{"compound": "Pd₅InSe", "space_group": "P4/mmm", "system": "crystal structure from r2SCAN", "method": "HSE06", "ballistic conductance per area (across the (001) plane) [×10¹⁵ S/m²]": 0.291, "ballistic conductance per area (across the (100) plane) [×10¹⁵ S/m²]": 0.308, "ballistic conductance per area (across the (110) plane) [×10¹⁵ S/m²]": 0.350, "ballistic conductance per area (across the (101) plane) [×10¹⁵ S/m²]": 0.332, "ballistic conductance per area (across the (111) plane) [×10¹⁵ S/m²]": 0.360}
{"compound": "Pt adatom on free-standing monolayer black phosphorus", "method": "r²SCAN+rVV10", "remark": "not checked against measurements", "formation energy when neutral (from fcc Pt) [eV]": 0.98}
{"compound": "Cu", "space_group": "Fm3̄m", "system": "Mg-H pair (Mg on Cu's site and interstitial H), 4.01 Å pair in a 108-site cell, 1 host atom common to both first shells, H–Cu coordination number 6", "method": "r2SCAN", "shortest H-Cu distance [Å]": 1.81}
{"compound": "β-Mn-type Mo₃Re₂C", "system": "crystal structure from r2SCAN", "method": "r²SCAN with spin–orbit coupling", "ballistic conductance per area (across the (001) plane) [×10¹⁵ S/m²]": 0.346, "ballistic conductance per area (across the (110) plane) [×10¹⁵ S/m²]": 0.327, "ballistic conductance per area (across the (111) plane) [×10¹⁵ S/m²]": 0.328}
{"compound": "gaseous IrMeF3", "system": "name: trifluoro(methyl)iridium", "method": "ωB97M-V//ωB97X-D3(BJ)", "remark": "a ground state's spin is unsure", "ground-state spin multiplicity": 4}
{"compound": "gas-phase ion-pair formation e⁻ + 1,3-C4H6 → C2H3⁺ + C2H3⁻ + e⁻", "system": "parent molecule: 1,3-butadiene", "method": "r²SCAN-D4//ωB97X-D3(BJ)", "remark": "not checked against measurements", "thermochemical threshold energy at 0 K [eV]": 12.91}
{"compound": "gaseous SiMe2(NEt2)", "system": "name: (diethylamido)dimethylsilicon", "method": "ωB97X-D3(BJ)", "zero-point energy [eV]": 5.841}
{"compound": "H-terminated Ge(111) (one H per surface Ge atom)", "system": "etch step (*Ge)3GeH + H2O(g) → (*Ge)3Ge(OH) + H2(g) (H2O replacing H), supercell cross-section 1.25 nm²", "method": "transition-state theory on r²SCAN+rVV10", "remark": "this method missed its lab check on barriers", "log10 of the rate of crossing the barrier in s⁻¹ (from the gas at 1 Torr, per free site, 25 °C)": -22.8, "log10 of the rate of crossing the barrier in s⁻¹ (from the gas at 1 Torr, per free site, 250 °C)": -11.8, "log10 of the rate of crossing the barrier in s⁻¹ (from the gas at 1 Torr, per free site, 600 °C)": -5.8, "log10 of the rate constant of crossing the barrier in s⁻¹ (from the adsorbed state, 25 °C)": -16.6}